DFT results

## monoclinic Cu₂ZnSnSSe₃ [Cm, no. 8], +2% (001) biaxial strain
DFT (PBEsol) results
maximum first-shell bond length around tin: 2.595 angstrom
lattice strain Δd/d0 of the (001) planes: -2.586 %